Calculated properties

Calculations on CuScHfS4 (Imma) with DFT (r2SCAN) yield an E_coh (SOC) of 5.32 eV per atom.

Calculations on β-tungsten(VI) chloride with r2SCAN+rVV10 yield an E_coh (SOC) of 3.35 eV per atom.

Calculations on ZnTaO3F (P-1) with DFT (r2SCAN) yield an E_coh (SOC) of 5.77 eV per atom.

With DFT (r2SCAN), we obtain for LaIrO3 (Pnma) an E_coh (SOC) of 6.00 eV per atom.

With DFT (r2SCAN), we obtain for hafnium disulphide (Fd-3m) an E_coh (SOC) of 5.75 eV per atom.

With DFT (r2SCAN), we obtain for OsPS (P21/c) an E_coh (SOC) of 5.25 eV per atom.

Calculations on Mg3WO6 (R-3) with DFT (r2SCAN) yield an E_coh (SOC) of 5.72 eV per atom.

Calculations on Hf2TiO6 (P42/mnm) with DFT (r2SCAN) yield an E_coh (SOC) of 7.34 eV per atom.

Calculations on double perovskite LiLa2OsO6 with DFT (r2SCAN) yield an E_coh (SOC) of 6.13 eV per atom.

Calculations on ZnTa2O6 (Pbcn) with DFT (r2SCAN) yield an E_coh (SOC) of 6.52 eV per atom.

With r2SCAN+rVV10, we obtain for platinic sulfate (C2/m) an E_coh (SOC) of 4.21 eV per atom.

Calculations on Ca4IrO6 (R-3c) with DFT (r2SCAN) yield an E_coh (SOC) of 5.50 eV per atom.

With DFT (r2SCAN), we obtain for K3Ta3O6(BO3)2 (P-62m) an E_coh (SOC) of 6.44 eV per atom.

Calculations on La2PtO4 (Cmce) with DFT (r2SCAN) yield an E_coh (SOC) of 6.27 eV per atom.

Calculations on Zn2TaN3 (Cmc21) with DFT (r2SCAN) yield an E_coh (SOC) of 4.82 eV per atom.

Calculations on ZnHfF6 (Fm-3m) with DFT (r2SCAN) yield an E_coh (SOC) of 5.10 eV per atom.

Calculations on scandium orthotantalate (P21/c) with DFT (r2SCAN) yield an E_coh (SOC) of 7.27 eV per atom.

Calculations on double perovskite LiLa2TaO6 with DFT (r2SCAN) yield an E_coh (SOC) of 6.78 eV per atom.

With DFT (r2SCAN), we obtain for CaLa2HfO6 (P21/c) an E_coh (SOC) of 6.97 eV per atom.

Calculations on Mg2HfO4 (Fd-3m) with DFT (r2SCAN) yield an E_coh (SOC) of 6.22 eV per atom.

Calculations on cotunnite hafnium dioxide with DFT (r2SCAN) yield an E_coh (SOC) of 7.58 eV per atom. Experiment gives HfO2 (phase not stated) a cohesive energy of 7.815 eV per atom (heats of formation).

Calculations on tungsten dinitride (P6422) with DFT (r2SCAN) yield an E_coh (SOC) of 6.00 eV per atom.

With DFT (r2SCAN), we obtain for Li16Ta2ON8 (R-3) an E_coh (SOC) of 4.07 eV per atom.

Calculations on lithium hexafluoroplatinate(IV) (P42/mnm) with DFT (r2SCAN) yield an E_coh (SOC) of 3.87 eV per atom.